First-principles data

Q: What does PET-OMAD-S (machine-learned potential) give for TaZr2C2N in P3m1?
A: The polycrystalline shear modulus in the Voigt-Reuss-Hill approximation is 151.3 GPa, the Young's modulus (Voigt–Reuss–Hill average) is 376.1 GPa, the C11 is 440.1 GPa, the C12 is 131.8 GPa, the C13 is 163.1 GPa and the C33 is 396.0 GPa.

Q: What does DFT-LDA give for TiZr2N3 in #139?
A: The density of electronic states g(E) within roughly 0.2 eV on either side of the Fermi level is 0.358 states/eV per atom.